DFT results

Formula & Space group & Case & Theory & Remark & Result \\
\hline
Mg2SiTe4 & I-42m & - & HSE06 & - & calculated widest gap near the Fermi level 2.366 eV; calculated gap between filled and empty levels 2.366 eV \\
Ca-Pt-Ga compound CaPt$_{2}$Ga$_{2}$ & #139 & (100) surface, thickness t = 4.1 Å & r2SCAN+rVV10 & - & work function 3.8 eV \\
ZnAlNO & #29 & (100) surface, thickness t = 13.7 Å & LDA & - & electron affinity 4.1 eV \\
KAsSe$_{2}$ & #9 & Cl atom occupying a Se lattice site (site 2 of 4), site fraction 1/16 & AM05 & - & net spin moment of the cell 1 μB; largest spin moment on one atom 0.365 μB \\
calcium lanthanum copper telluride (CaLaCuTe$_{3}$) & #11 & (001) surface, thickness t = 9.6 Å & LDA+U & doubtful: it includes the strain energy of another functional's geometry & surface energy 0.3 J/m2 \\
gadolinium sulfide (GdS$_{2}$) & #14 & - & HISS & - & largest spin moment on one atom 7.014 μB \\
BaIn2Sb & P4mm & neutral In-on-Ba antisite, 32-atom cell & r2SCAN+D4 & - & density of states within about 0.4 eV of the Fermi level 0.228 states/eV per atom \\
InAlB$_{4}$N$_{6}$ & #156 & - & HISS & - & calculated widest gap near the Fermi level 1.686 eV; calculated gap between filled and empty levels 1.686 eV \\
Sc-Zr-Ga compound Sc$_{2}$ZrGa$_{2}$ & #127 & - & PBEsol & - & bulk modulus 92 GPa \\
rubidium selenide (RbSe) & #157 & - & SCAN & - & calculated widest gap near the Fermi level 1.245 eV; calculated gap between filled and empty levels 1.245 eV \\
TaW3Se6Te2 & P-6m2 & - & LDA & - & density of states within about 0.4 eV of the Fermi level 0.215 states/eV per atom \\
Mg-Pd-Al compound Mg$_{2}$PdAl & #194 & (11$\bar{2}$0) surface, thickness t = 10.9 Å & HSE06 & doubtful: it includes the strain energy of another functional's geometry & surface energy 1.2 J/m2 \\
RaCuB2O5 & C2 & Au substituting for Cu, 1 in 6 & PBEsol & doubtful: the cell isn't fully relaxed & net spin moment of the cell 6 μB; largest spin moment on one atom 0.597 μB \\
In$_{4}$AlP$_{3}$Sb$_{2}$ & #44 & - & PET-MAD-S 1.6 (machine-learned potential) & - & volume 28 Å³/atom \\
zirconium tantalum carbide (Zr$_{3}$Ta$_{5}$C$_{8}$) & #12 & - & HSE06 & - & density of states within about 0.4 eV of the Fermi level 0.224 states/eV per atom \\
HfSbSe$_{4}$ & #12 & nanosheet, 4L & HSE06+D3(BJ) & doubtful & work function 5.8 eV \\